compound	symmetry	case	theory	remark	result
tetragonal TiSnO4	P-421m	ion: O, by: vacancy, directions: 3	r2SCAN (on a learned potential's structures, which DFT didn't relax again where its forces were small, with any size correction from that potential's own relaxations)	-	migration barrier for O by vacancies in all three directions 1.66 eV
triclinic LiNd(SO4)2 (1-10) surface	P-1	-	r²SCAN	-	adsorption energy of H2O on a metal or metalloid ion -1.12 eV; adsorption energy of NH3 on a metal or metalloid ion -1.23 eV; adsorption energy of H2O on a metal or metalloid ion less that of NH3 0.11 eV
orthorhombic Tl4Nb4O13 (101) surface	Pmma	-	r²SCAN	may be polar	surface energy 0.8 J/m2
triclinic La8Sc7GaO24 (02-3) surface	P-1	-	r²SCAN	-	surface energy 1.2 J/m2